Computed values

Heusler MnCo2Si [Fm-3m, no. 225], Ge-on-Co substitution, 1 in 16
functional: HSE12s
D(E) averaged from about 0.4 eV below to about 0.4 eV above EF: 0.343 states/eV per atom
spin polarisation near the Fermi level: -31.90 %
total spin magnetic moment of the cell: 49.25 Bohr magnetons
maximum spin magnetic moment on a single atom: 3.787 Bohr magnetons

TiAg2 [P6/mmm, no. 191], Cd-on-Ag substitution, 1 in 18
functional: HSE06
remark: doubtful: the cells may differ in a second way, such as a distortion that only some of them made, so their differences needn't come from the stated change
D(E) averaged from about 0.4 eV below to about 0.4 eV above EF: 0.560 states/eV per atom

PdNiIn2 [Fm-3m], neutral Ni-on-Pd antisite, 32-atom cell
functional: LDA
D(E) averaged from about 0.4 eV below to about 0.4 eV above EF: 0.464 states/eV per atom

G-phase MnAl12, Li-on-Mn substitution, 1 in 4
functional: rSCAN
D(E) averaged from about 0.4 eV below to about 0.4 eV above EF: 0.332 states/eV per atom

BaCaZn2Ga2 [P-3m1, no. 164], Al-on-Ga substitution, 1 in 8
functional: BEEF-vdW
D(E) averaged from about 0.4 eV below to about 0.4 eV above EF: 0.534 states/eV per atom

fluorite-type PtAl2, Sb-on-Pt substitution, 1 in 16
functional: r²SCAN
D(E) averaged from about 0.4 eV below to about 0.4 eV above EF: 0.349 states/eV per atom

V3Mo5N8 [P-6m2, no. 187]
functional: LDA
D(E) averaged from about 0.4 eV below to about 0.4 eV above EF: 0.436 states/eV per atom

Ti9Al3C2N [P-3m1, no. 164]
functional: r²SCAN
D(E) averaged from about 0.4 eV below to about 0.4 eV above EF: 0.769 states/eV per atom
mixing energy relative to Ti3AlN and Ti3AlC in the Pm-3m structure: -0.589 meV per atom

MoTaS4 [P-6m2], Sb substituting for S (next to 3 Mo), 1 in 16
functional: r²SCAN+rVV10
D(E) averaged from about 0.4 eV below to about 0.4 eV above EF: 0.508 states/eV per atom

IrBiO4 [P-1, no. 2]
functional: r²SCAN
D(E) averaged from about 0.4 eV below to about 0.4 eV above EF: 0.540 states/eV per atom

Sn7Ge2Si5 [R3m, no. 160]
functional: r²SCAN+SOC
D(E) averaged from about 0.4 eV below to about 0.4 eV above EF: 0.076 states/eV per atom

Y6Si2AsTe3 [P-1], neutral Te vacancy (site 2 of 2), 36-atom cell
functional: HSE12s
D(E) averaged from about 0.4 eV below to about 0.4 eV above EF: 0.260 states/eV per atom